{"formula": "(10-10)-oriented BaIrO₃ surface", "sg": "P6₃mc", "case": "d_slab = 4.9 Å", "xc": "HSE", "DOS near E_F (about ±0.2 eV) [states/eV per atom]": 0.283}
{"formula": "ferroelectric orthorhombic ZrO₂", "xc": "DSH", "calculated max. energy gap near E_F [eV]": 6.467, "calculated HOMO-LUMO energy gap ΔE_HL [eV]": 6.467, "experiment": "ZrO2 (phase not stated): band gap 5.6 eV (nominal reported gap)"}
{"formula": "CsRbAgSb", "sg": "P2₁/m", "case": "neutral Sb vacancy defect, 32-atom supercell, elemental reference states", "xc": "r²SCAN+D4", "remark": "doubtful: it includes the strain energy of another functional's geometry", "defect formation energy [eV]": 3.23}
{"formula": "Hf₂GeSb", "sg": "P6₃/mmc", "case": "neutral Ge vacancy defect, 32-atom supercell, elemental reference states", "xc": "PET-OMat-S (machine-learned potential)", "defect formation energy [eV]": 3.21}
{"formula": "ScBiSe", "sg": "P4/nmm", "xc": "TM", "DOS near E_F (about ±0.2 eV) [states/eV per atom]": 0.488}
{"formula": "(1 1 0)-oriented Pb₄SnSSe₄ surface", "sg": "I4/m", "case": "d_slab = 13.5 Å", "xc": "GGA-PBEsol", "surface formation energy [J/m²]": 0.34}
{"formula": "In₂Ga₆Se₇S", "sg": "Cm", "case": "free-standing 2D crystal, 2-layer slab", "xc": "PBEsol+D3(BJ)", "remark": "doubtful", "ionisation energy [eV]": 5.34}
{"formula": "(11-20)-oriented NiCuAl₂ surface", "sg": "R3m", "case": "d_slab = 4.1 Å", "xc": "r²SCAN+rVV10", "DOS near E_F (about ±0.2 eV) [states/eV per atom]": 0.670}
{"formula": "Pt2Ag", "sg": "P21/m", "case": "(001) surface, 8.3 Å film", "xc": "DFT-LDA", "remark": "doubtful: it includes the strain energy of another functional's geometry", "surface formation energy [J/m²]": 1.93}
{"formula": "(10-10)-oriented Zr₂NiP₂ surface", "sg": "P6₃/mmc", "case": "d_slab = 13.0 Å", "xc": "HSE", "DOS near E_F (about ±0.2 eV) [states/eV per atom]": 0.250}
{"formula": "(1 0 0)-oriented SrPt₂GaGe surface", "sg": "P4/nmm", "case": "d_slab = 4.3 Å", "xc": "TM", "remark": "doubtful: it includes the strain energy of another functional's geometry", "surface formation energy [J/m²]": 1.10}
{"formula": "Sr₃TaTi₂O₉", "sg": "P-3m1", "case": "neutral antisite Ta on the Sr sublattice (site 1 of 2), 45-atom supercell, elemental reference states", "xc": "N12", "remark": "doubtful: it includes the strain energy of another functional's geometry", "defect formation energy [eV]": 6.15}